Computed values

Q: What does HSE06 on r²SCAN geometries give for an In atom (with a share of the trapped electrons; neighbours O at 2.10, 2.26, 2.31, 2.42 and 2.53 Å; nearest metal Zn at 2.70 Å; 2.94 Å from the defect) at interstitial H (charge -1; as a hydroxyl; nearest metals Zn at 2.5 Å, In at 2.9 Å, Ga at 3.3 Å, Ga at 3.4 Å and Zn at 3.6 Å) in InGaZnO₄ in a low-density amorphous state at 4.75 g/cm³ (remark: such values missed their lab check, which had only other elements; a learned potential made the glass; it may ionize in a larger cell; metals trap two of the electrons, and in HSE06 such forms are almost never as stable as charge +1)?
A: The ¹¹⁵In NQCC (C_Q) is -365 MHz and the EFG asymmetry parameter η is 0.59.